Within PBEsol, a free-standing 2D crystal of Ga3AlIn2Se4S2 is found to have a mixing energy relative to isostructural InGa2Se2S and InAl2Se2S sheets of -4.306 meV atom⁻¹.